Calculated properties

Task: estimate the LDA result for Hf2SiGeO8 (I-4m2) (remark: doubtful: it includes the strain energy of another functional's geometry).
Answer: energy of mixing from HfSiO4 and HfGeO4 in the I41/amd structure 9.065 meV/atom